Simulation summary

Formula, System, Theory, Remark, Rh-P distance [Å]
gaseous Rh(PH3)⁻, "triplet, anion of: (phosphine)rhodium", ωB97X-D3(BJ), a ground state's spin is unsure; more diffuse functions might bind the anion more, 2.134